formula & case & functional & remark & result \\
\hline
clean (110)-oriented NiAl surface & Cl atom (bonded to W) of intact adsorbed WOCl4, surface concentration Γ = 1.08 nm⁻² & r²SCAN+rVV10 & partly dissociated, with a bond stretched by over 18% & bond distance R(Cl–W) 2.32 Å; z coordinate relative to the highest non-hydrogen atom of the slab without adsorbate 4.6 Å \\
α-cristobalite SiO2(101) with 4.9 single silanols per nm² & Cl atom (bonded to W; accepting an H bond from O; one of 2 alike) of intact adsorbed WCl5, coverage 0.61 per nm² & r²SCAN+rVV10 & - & bond distance R(Cl–W) 2.35 Å; accepted H-bond length (H···acceptor, O donor) 2.45 Å; z coordinate relative to the highest non-hydrogen atom of the slab without adsorbate 2.3 Å \\